First-principles data

mercury telluride in F-43m, no. 216
functional: DFT (r2SCAN)
remark: doubtful
longitudinal speed of sound in a polycrystal: 2.752 km/s
transverse speed of sound in a polycrystal: 1.320 km/s
elastic Debye temperature: 134.5 K
experimental value: longitudinal speed of sound 2.76 km/s (298 K), Debye temperature 141.5 K

FeBi2LaO6 in R3, no. 146, under an applied pressure of 5 GPa
functional: LAK
remark: doubtful
hole mass (harmonic mean over directions): 2.161 m_e

alpha-stannous pyrophosphate in P2_1/c, no. 14, under biaxial strain of -1.5% in the (001) plane, other dimensions fixed
functional: HSE06@PBE
calculated band gap: 4.09 eV

Li2TaNbO6 in I4mm, +0.75% biaxial strain in the (001) plane
functional: PET-OMat-S+D3(BJ) (machine-learned potential)
energy relative to the unstrained cell: 1.087 meV/atom
mean in-plane stress, positive in tension: 1.889 GPa

SnVS4 in P3m1, no. 156, (0001) biaxial strain, ε = -0.75%
functional: MACE-MPA-0+D3(BJ) (machine-learned potential)
volume: 19.4 Å³ per atom

CdSnTeSe in C2, no. 5
functional: PET-OMAD-S (machine-learned potential)
volume: 26.6 Å³ per atom

VLiK2S4 in Fddd, no. 70
functional: DFT-PBEsol
hole mass (harmonic mean over directions): 1.893 m_e

CrV3O8 in Cmmm, no. 65, under biaxial strain of +1.5% in the (001) plane, other dimensions fixed
functional: MACE-MPA-0 (machine-learned potential)
energy relative to the unstrained cell: 3.927 meV/atom
mean in-plane stress, positive in tension: 3.968 GPa

W3VS8 in Imm2
functional: PBE+D3(BJ)
lattice constant a: 3.151 Å
lattice constant b: 23.84 Å
lattice constant c: 5.463 Å
density: 6.950 g/cm³
mean distance to the nearest neighbour: 2.381 Å
shortest distance from W to its first shell of neighbours: 2.382 Å

CrVS4 in P-6m2, +4.5% shear strain between [11-20] and [0001]
functional: DFT (LDA)
density of states within about 0.2 eV of the Fermi level: 0.506 states/eV per atom
largest spin moment on one atom: 0.000 μB

Co6LiP4 in P-6m2, no. 187, under biaxial strain of +4.5% in the (10-10) plane, other dimensions fixed
functional: DFT-PBEsol
density of states within about 0.4 eV of the Fermi level: 0.691 states/eV per atom

Zn3Mg2O5 in Imm2, no. 44
functional: LAK
remark: doubtful: it includes the strain energy of another functional's geometry
formation energy: -2.24 eV per atom